Computed values

- TiSnSr₂O₆ (I4/m, tetragonal): optB88-vdW (remark: doubtful: it includes the strain energy of another functional's geometry) formation energy from the elements -3.01 eV per atom
- VTaSe₅ (Pm, monoclinic): PBEsol formation energy from the elements -0.36 eV per atom
- NiPtTa₂Si₄ (Pm, monoclinic): MS2 (remark: doubtful: it includes the strain energy of another functional's geometry) formation energy from the elements -0.31 eV per atom
- TaScO₄ (I4₁/a, tetragonal): revTPSS (remark: doubtful: it includes the strain energy of another functional's geometry) formation energy from the elements -3.12 eV per atom
- V₄NaO₈ (C2/m, monoclinic): PBE+U formation energy from the elements -2.40 eV per atom
- ordered InAs₀.₂₅P₀.₇₅ (P4̄3m, cubic): r2SCAN (remark: doubtful: it includes the strain energy of another functional's geometry) formation energy from the elements -0.38 eV per atom
- AlB₃N₃As (Pmm2, orthorhombic): MS2 (remark: doubtful: it includes the strain energy of another functional's geometry) formation energy from the elements -0.39 eV per atom
- ordered Hf₀.₅Zr₀.₅TaSi₂ (Pmmm, orthorhombic): PET-MAD-S 1.6 (machine-learned potential) formation energy from the elements -0.33 eV per atom
- SnSi₅C₆ (P3m1, trigonal): PBE formation energy from the elements 0.00 eV per atom
- TaNSe (P21/c): WC (remark: doubtful: it includes the strain energy of another functional's geometry) formation energy from the elements -0.77 eV per atom
- SbB₃N₄ (P6̄m2, hexagonal): MACE-MPA-0 (machine-learned potential) (remark: doubtful: it includes the strain energy of another functional's geometry) formation energy from the elements 1.11 eV per atom
- TaLuS2 (P-6m2): PBEsol formation energy from the elements -1.13 eV per atom
- ordered Ge₂AsBr₀.₅I₀.₅ (Cm, monoclinic): PET-MAD-S 1.6 (machine-learned potential) formation energy from the elements 0.03 eV per atom
- Hf₂LaKSe₆ (P4/mmm, tetragonal): r2SCAN formation energy from the elements -1.58 eV per atom
- Mg2GeZnS4 (P4mm): PBEsol formation energy from the elements -0.93 eV per atom
- RbScNiN2 (P-4m2): PBEsol (remark: doubtful: it includes the strain energy of another functional's geometry) formation energy from the elements -0.55 eV per atom